Simulation summary

r2SCAN+rVV10 gives Be3SrO4 [P-62c, no. 190] a self-trapping energy EST of a hole of 0.67 eV and a depth of the in-gap state of the self-trapped hole of 1.83 eV.

r2SCAN+D4 predicts that PtO2 (platinum dioxide) [P63mc, no. 186] has a magnetic moment of 0.00 μB per atom.

r2SCAN+rVV10 predicts that the InLa2 (11-20) surface [P63/mmc, no. 194] has a surface energy σ of 0.90 J/m².

r2SCAN hyperfine tensors predicts that NV⁻ in strained 3C-SiC (ε = (+2, +2, +2)%, [¹³C] = 3%, [²⁹Si] = 4.7%) has an average number of nuclear-spin memories per center of 1.11.

r2SCAN+rVV10 predicts that BaAsS3 [C2/m] has a magnetic moment of 0.00 μB per atom.

r2SCAN meta-GGA predicts that Pt4Pd2Si3 [C2/m, no. 12] has a magnetic moment of 0.00 μB per atom.

r2SCAN+rVV10 gives PbThTe3 [Pnma] a calculated smallest direct gap of 1.55 eV.

r2SCAN+rVV10 predicts that Be6Te4I3Br [I-42d, no. 122] has an atomic volume of 25.4 Å³/atom.

HSE (33% exact exchange) defect energies in mass action predicts that CuI, doped with 10^15.1 cm⁻³ Zn, grown at 350 °C with anion share 0.9 has a log₁₀(p/cm⁻³) of 20.53.

a search for surface states (r2SCAN) predicts that SnRbTeCl [Pmn21, no. 31] has a calculated in-gap extent of unoccupied surface states below the bulk CBM of 0.00 eV, a calculated energy by which filled surface states extend into the bandgap of 0.11 eV and a calculated part of the energy gap Eg taken up by surface states of 0.11 eV.

HSE06 hybrid DFT gives SnHfO4 [Pnc2, no. 30] a calculated smallest direct gap of 4.80 eV.

PBEsol gives MoTe2: monolayer MoTe2 with 3 Mo added, structure 15b1d6 an E_rel (start = 0) of 1.54 eV.